DFT results

orthorhombic CsLa2CuSeS3 (Cmcm, orthorhombic) by r2SCAN+rVV10 => occupied Cu 3d band center relative to the valence band maximum -1.56 eV, occupation n_4p per Se atom 4.8, occupied Se 4p band center relative to the valence band maximum -2.30 eV, occupation n_3p per S atom 4.8, occupied S 3p band center relative to the valence band maximum -2.62 eV